Calculated properties

r²SCAN run on Zr6F (P-31m, no. 162), spin polarisation off finished: heat of formation = -0.62 eV/atom
r²SCAN run on Lu3Ge4 (Cmcm), (113) surface finished: γ_surf = 1.09 J/m²
r²SCAN run on Cu2HgSnSe2S2 (C2, no. 5) finished: density = 6.05 g/cc, energy relative to competing phases = 21 meV per atom, cohesion energy = 3.16 eV/atom
r²SCAN run on Ba5Rh14B10 (Fmmm, no. 69) finished: density = 8.87 g/cc, energy relative to competing phases = 4 meV per atom, cohesion energy = 5.63 eV/atom, electronic density of states at the Fermi level N(E_F) = 0.22 per eV per atom
r²SCAN run on Sc2Mo4Al3C3 (001) surface (Cmcm, no. 63) finished: E_ads(O) from r2SCAN = -2.53 eV, E_ads(N) from r2SCAN = -2.37 eV, difference in adsorption energies (N minus O) at the r²SCAN level = 0.163 eV
r²SCAN run on Pd4CuGa (C2/m) finished: shear modulus = 56 GPa, Young's modulus = 151 GPa
band alignment (HSE06, as a correction to r²SCAN) run on BaLa2ZnO5 (I4/mcm), (112) surface (remark: about 1.0 eV less on a face of like energy) finished: HSE06 valence band offset (hole barrier) from GaN = -0.89 eV, HSE06 barrier min(Φ_e, Φ_h) for injection from GaN at the most stable surface = -0.89 eV
r²SCAN run on anti-ThCr2Si2-type Gd2BiO2 (101) surface (remark: on (101), next to Bi and Gd) finished: r2SCAN H2(g) dissociative chemisorption barrier = 0.517 eV, DFT-r2SCAN reaction barrier for H2 dissociation from the adsorbed molecular precursor = 0.62 eV, H2 dissociation TS energy (r2SCAN) = 0.52 eV
r²SCAN+U run on SrMn23F48 (P1) finished: incompressibility = 72 GPa
r²SCAN run on Sc7As2Te2 (Imm2, no. 44) finished: incompressibility = 79 GPa
r²SCAN run on ZnNiSi2O6 (110) surface (C2/c, no. 15) finished: γ_surf = 1.04 J/m²
the study of adsorption in HSE06+D4 (starting from r²SCAN+rVV10's structures) run on BiCuP2Te6 (0001) surface (R-3, no. 148) (remark: at this coverage) finished: energy of adsorption of hydrogen from D4-corrected HSE06 = 0.84 eV
r²SCAN run on Nd2Hg7 (P-3m1, no. 164) finished: incompressibility = 61 GPa
r²SCAN+rVV10 run on CsBaI3 (021) surface (Cmcm, no. 63) finished: γ_surf = 0.25 J/m²
r²SCAN+rVV10 run on FeNbSe3 (P21/m, no. 11) finished: largest local moment = 2.81 μB, saturation magnetisation μ_0M_s = 0.00 T, absolute value of the spin polarization at E_F = 0.00 %, energy advantage of parallel spin alignment over the best alternative arrangement = -156 meV per magnetic atom
r²SCAN run on SrZn4Ge3 (P4/mmm, no. 123) finished: density = 6.12 g/cc, energy relative to competing phases = 42 meV per atom, cohesion energy = 2.66 eV/atom, electronic density of states at the Fermi level N(E_F) = 0.21 per eV per atom
r²SCAN, with HSE06's ε∞ run on Mg4Mo2O9 (C2/c, no. 15) finished: static k value = 15.7
r²SCAN run on MnNi3Ga (Amm2, no. 38) finished: V/N = 11.6 Å3/atom
r²SCAN run on WAlSi (P3212, no. 153) finished: mean formation energy of a set of vacancies = 2.49 eV
HSE06 run on BaGdAgTe3 (Cmcm, no. 63) finished: calculated smallest direct band-gap energy E_g,dir = 1.70 eV, calculated band gap with SOC = 1.20 eV
r²SCAN run on Ag7Cu(P2O7)4 (C2) finished: frequency of the lowest-lying optic mode at the zone centre = 33 cm^-1
HSE06 run on Ba3HfTa4O15 (Pc, no. 7) finished: calculated smallest direct band-gap energy E_g,dir = 4.15 eV
r²SCAN+rVV10 run on CaNbO4 (010) surface (P-1, no. 2) finished: VBM depth below vacuum (semi-local functional) = 4.63 eV, semilocal electron affinity χ = E_vac − E_C = 1.13 eV
HSE06 run on HgSnSe (C2/m, no. 12) finished: calculated energy band gap = 0.00 eV